With r²SCAN, we obtain for the (01-12) facet of magnesium zirconate (MgZrO3) [R3c] (remark: may be polar) a surface energy γ of 1.89 J/m².

Calculations on the (111) facet of CaBe2Ge2-type SrPd2Sb2 with r²SCAN yield a surface energy γ of 0.74 J/m².